| crystal | symmetry | system | method | remark | highest Γ-point phonon frequency [cm-1] |
|---|---|---|---|---|---|
| MgSc2SeS2Te | P1 | - | SevenNet-0 (machine-learned potential) | without LO-TO splitting | 295 |
| CdI2-type vanadium ditelluride | - | -4.5% biaxial strain in the (0001) plane | r2SCAN+D3(BJ) | without LO-TO splitting | 284 |